## Ni2Al3 in P-3m1, no. 164, isolated 1.2 nm thick (11-20) slab, 6 atomic layers, 300 K, current along [0001]
PBEsol on rescaled r2SCAN geometries results
remark: not checked against measurements
ballistic-limit G/W (chemical potential shift Δμ = -0.2 eV): 10.5 G₀/nm
ballistic-limit G/W (chemical potential shift Δμ = -0.1 eV): 9.85 G₀/nm
ballistic-limit G/W (chemical potential shift Δμ = +0.1 eV): 8.58 G₀/nm
ballistic-limit G/W (chemical potential shift Δμ = +0.2 eV): 8.65 G₀/nm

## B-doped silica glass with B/Si = 4/15 (simulated as Si30B8O72), reaction Si-O + H2 → Si-H + H-O of one molecule with one Si-O bond, at one 1.62 Å bond picked for a low transition state, with the attacked Si bonded to 4 O, and the leaving O to 1 B and 1 Si at an angle of 136° to the bond
PBE0-D3(BJ) on r2SCAN+rVV10 geometries results
remark: barely checked against measurements; the glass is a bond-switching model; probably about 0.2 eV too low, to judge by coupled cluster on molecules
ETS (vs. free gas + empty glass): 2.24 eV
reaction barrier measured from the molecule's most stable state beside the bond: 2.38 eV